crystal	symmetry	case	theory	calculated band gap [eV]
Sc2Ge2S5	P-3m1	sheet, 1 monolayer	HSE06 hybrid DFT	1.5
FeSe (11-20)	P63/mmc	5.6 Å slab	r2SCAN meta-GGA	0.0